Compound; Space group; System; Method; Remark; Result
V2Co3; I4/mmm; at 8 GPa; AM05; -; "DOS within ~0.2 eV of E_F 0.998 states/eV per atom; spin polarisation near the Fermi level -19.33 %; maximum site-projected spin moment 1.018 μ_B"
Gd3ScO; Pm-3m; +2.4% equibiaxial strain in (001), other strain components zero; DFT-PBEsol; not the ground state; "DOS within ~0.2 eV of E_F 1.137 states/eV per atom; spin polarisation near the Fermi level -30.81 %; maximum site-projected spin moment 6.979 μ_B; E_strained − E_unstrained 11.79 meV per atom; ⟨σ_∥⟩ (tension positive) 3.226 GPa"
LaYPtPd; F-43m; -; rVV10; -; "DOS within ~0.2 eV of E_F 0.713 states/eV per atom; mean magnitude of the group velocity on the Fermi surface 5.561 10⁵ m/s"
Ag2Pt5Cu; I4/mmm; -; LDA (VWN); doubtful: the k-mesh, or the interpolation on it, may be too coarse; DOS within ~0.2 eV of E_F 0.748 states/eV per atom
TiAg; Pmma; (010) in-plane biaxial strain of +1.2%; LAK; -; "DOS within ~0.2 eV of E_F 0.685 states/eV per atom; mean magnitude of the group velocity on the Fermi surface 4.051 10⁵ m/s; spin polarisation near the Fermi level 0.06 %; maximum site-projected spin moment 1.037 μ_B"
W2TiSiC4; P3m1; (0001) in-plane biaxial strain of -1%; BEEF-vdW; -; "DOS within ~0.2 eV of E_F 0.479 states/eV per atom; E_strained − E_unstrained 2.366 meV per atom; ⟨σ_∥⟩ (tension positive) -3.093 GPa"
ordered CuZn2Ge0.5Si0.5; P-6m2; -; SOGGA; -; DOS within ~0.2 eV of E_F 0.326 states/eV per atom
ordered Ta0.5Nb0.5Co3; Fm-3m; (110) in-plane biaxial strain of +1%; vdW-DF-cx; -; "DOS within ~0.2 eV of E_F 0.999 states/eV per atom; E_strained − E_unstrained 3.588 meV per atom; ⟨σ_∥⟩ (tension positive) 5.187 GPa"
WSeTe; C2/m; -2% biaxial strain in the (100) plane; optPBE-vdW; -; "DOS within ~0.2 eV of E_F 0.289 states/eV per atom; E_strained − E_unstrained 11.98 meV per atom; ⟨σ_∥⟩ (tension positive) -3.748 GPa"
Nb2Ru3Co; R-3m; -; WC; -; DOS within ~0.2 eV of E_F 1.213 states/eV per atom
Ti3Ta2Zn; Cmmm; -; WC; doubtful: the cells may differ in a second way, such as a distortion that only some of them made, so their differences needn't come from the stated change; DOS within ~0.2 eV of E_F 1.222 states/eV per atom
Pb5Si3; Pm; -; vdW-DF2; -; DOS within ~0.2 eV of E_F 0.234 states/eV per atom
NbCu2; P6/mmm; constrained to the NbAu2 lattice; MS-PBEl; -; "DOS within ~0.2 eV of E_F 0.383 states/eV per atom; mean magnitude of the group velocity on the Fermi surface 4.217 10⁵ m/s"
Ba2PdPtGe6; Amm2; -; LDA+SOC; -; DOS within ~0.2 eV of E_F 0.335 states/eV per atom
BaMoBiO6; P312; constrained to the BaMoSbO6 lattice; DFT-r2SCAN; -; DOS within ~0.2 eV of E_F 0.298 states/eV per atom
MgGa2Ge; P4/mmm; -; DFT-HSE06; -; DOS within ~0.2 eV of E_F 0.347 states/eV per atom
La2RhNiB2N2; P-4m2; -; SCAN; -; DOS within ~0.2 eV of E_F 0.269 states/eV per atom
Pd2In; Fd-3m; -; DFT (LDA); -; DOS within ~0.2 eV of E_F 0.699 states/eV per atom
W6PtAl; Pm-3; -; DFT-PBEsol; -; "DOS within ~0.2 eV of E_F 0.426 states/eV per atom; Voigt–Reuss–Hill shear modulus 148.7 GPa; Young's modulus (Voigt–Reuss–Hill average) 382.2 GPa; second-order elastic constant C11 596.8 GPa; second-order elastic constant C12 147.2 GPa; second-order elastic constant C44 112.1 GPa"
Nb2GeC MAX phase; -; -; vdW-DF2; -; DOS within ~0.2 eV of E_F 0.400 states/eV per atom
Hf2MnRh; P4/mmm; -; DFT-HSE06; -; DOS within ~0.2 eV of E_F 0.181 states/eV per atom
Mg3TiRh4; P4/mmm; -; HISS; -; DOS within ~0.2 eV of E_F 0.277 states/eV per atom
Sn2PbSi; I-42d; -; OFR2; -; DOS within ~0.2 eV of E_F 0.062 states/eV per atom
HgGa7; Fm-3m; -; DFT-HSE06; doubtful: the k-mesh, or the interpolation on it, may be too coarse; DOS within ~0.2 eV of E_F 0.276 states/eV per atom
HfNb2Mo3; Cmmm; constrained to the TaNb2Mo3 lattice; DFT-PBEsol; -; "DOS within ~0.2 eV of E_F 0.861 states/eV per atom; Drude plasma energy ħω_p averaged over directions 7.693 eV; ⟨ρλ⟩ (orientational average) 5.929 10⁻¹⁶ Ω m²"
NiCu2; P-3m1; +2.25% uniaxial strain along [11-20]; SCAN; -; "DOS within ~0.2 eV of E_F 0.576 states/eV per atom; mean magnitude of the group velocity on the Fermi surface 4.937 10⁵ m/s"
CaPdRuGe2; I-4m2; -; DFT-PBEsol; -; "DOS within ~0.2 eV of E_F 0.352 states/eV per atom; Voigt–Reuss–Hill shear modulus 59.10 GPa; Young's modulus (Voigt–Reuss–Hill average) 150.9 GPa; second-order elastic constant C11 188.8 GPa; second-order elastic constant C12 85.41 GPa; second-order elastic constant C13 73.90 GPa"
TaWS2Se2; P3m1; (0001) in-plane biaxial strain of +1%; HSE06+D3(BJ); -; "DOS within ~0.2 eV of E_F 0.347 states/eV per atom; E_strained − E_unstrained 3.095 meV per atom; ⟨σ_∥⟩ (tension positive) 2.726 GPa"
SnPb3C2Ge2; Pmm2; +1.6% equibiaxial strain in (001), other strain components zero; optB88-vdW; -; DOS within ~0.2 eV of E_F 0.298 states/eV per atom
Cu2CdSnSeTe3; Cm; -3% uniaxial strain along [010]; AM05; -; DOS within ~0.2 eV of E_F 0.069 states/eV per atom
RuPt7; Fm-3m; -; PBEsol+SOC; -; DOS within ~0.2 eV of E_F 1.569 states/eV per atom
Cs2Co4Se3S; Amm2; -; optB86b-vdW; -; "DOS within ~0.2 eV of E_F 0.813 states/eV per atom; spin polarisation near the Fermi level 37.97 %; maximum site-projected spin moment 0.742 μ_B"